Computed values

Crystal  Symmetry  Case  Theory  G [GPa]  Young modulus [GPa]  expt.
hexagonal WIrB4  P-6m2  -  r2SCAN meta-GGA  192.1  479  -
γ′-Ni3Al  Pm-3m  -  r2SCAN meta-GGA  102  261  shear modulus 77 GPa (γ', polycrystalline average), Young's modulus 200 GPa (L1_2, 298 K)
cubic perovskite RbCaCl3  -  -  r2SCAN meta-GGA  15  37  -
cubic Nb7Sb  Im-3m  -  GGA-PBE  57  154  -
orthorhombic WFeSi  Pnma  -  r2SCAN meta-GGA  132  334  -
rhombohedral Pd2PbSn3  R3m  -  r2SCAN meta-GGA  20  55  -
orthorhombic W3ReB4  Imm2  ISPIN = 1  r2SCAN meta-GGA  187  478  -
hexagonal BaSrIn2Ge2  P63/mmc  -  r2SCAN meta-GGA  26  64  -
hexagonal SrAgSb  P63/mmc  ISPIN = 1  r2SCAN meta-GGA  30  75  -
rhombohedral LiMgF3  R-3  -  r2SCAN meta-GGA  35  89  -
hexagonal NaZn4Sb3  P-6m2  -  r2SCAN meta-GGA  12  34  -
monoclinic Co3BO6  P21  -  r2SCAN+U  116  294  -
hexagonal PdVS2  P63/mmc  -  r2SCAN meta-GGA  56  146  -
TaV3B4  Pmm2  -  GGA-PBE  219.9  520  -
tetragonal CuZnBeBS4  I-4  ISPIN = 1  GGA-PBE  53  134  -
RbLiSb2O6  P-31m  -  r2SCAN+rVV10  30  77  -